Simulation summary

crystal	space group	method	remark	result
Lu2MnFeO6	P21/c	r2SCAN	-	highest magnetic moment on any atom 3.82 μ_B; saturation magnetic polarisation J_s 0.43 T; energy of the lowest non-ferromagnetic order relative to the ferromagnetic state -107.2 meV per magnetic atom
Ca4Mn3O8	F222	r²SCAN+U	the magnetic order is undecided	highest magnetic moment on any atom 4.25 μ_B; saturation magnetic polarisation J_s 0.19 T; energy of the lowest non-ferromagnetic order relative to the ferromagnetic state -8 meV per magnetic atom
Cu2MnCl6 (copper manganese chloride)	#58	r²SCAN+rVV10	-	highest magnetic moment on any atom 4.25 μ_B; saturation magnetic polarisation J_s 0.19 T; unsigned degree of spin polarisation at E_F 100 %; energy of the lowest non-ferromagnetic order relative to the ferromagnetic state 7.4 meV per magnetic atom
Sr2La2Fe4O11 (strontium lanthanum iron oxide)	#123	r2SCAN	-	highest magnetic moment on any atom 3.67 μ_B; saturation magnetic polarisation J_s 0.00 T; energy of the lowest non-ferromagnetic order relative to the ferromagnetic state -343 meV per magnetic atom
LiMn3Cr2O8 (lithium manganese chromium oxide)	#1	r²SCAN+U	the magnetic order is undecided	highest magnetic moment on any atom 3.97 μ_B; saturation magnetic polarisation J_s 0.64 T; energy of the lowest non-ferromagnetic order relative to the ferromagnetic state -9.6 meV per magnetic atom
KNiRhF6	F-43m	r²SCAN+U	-	highest magnetic moment on any atom 1.75 μ_B; saturation magnetic polarisation J_s 0.00 T; energy of the lowest non-ferromagnetic order relative to the ferromagnetic state -7.1 meV per magnetic atom
W2Br3Cl3	#51	r²SCAN+U+rVV10	-	highest magnetic moment on any atom 1.98 μ_B; saturation magnetic polarisation J_s 0.00 T
huntite-type CeSc3B4O12	-	PBE	-	highest magnetic moment on any atom 0.95 μ_B; saturation magnetic polarisation J_s 0.05 T; energy of the lowest non-ferromagnetic order relative to the ferromagnetic state 0.0 meV per magnetic atom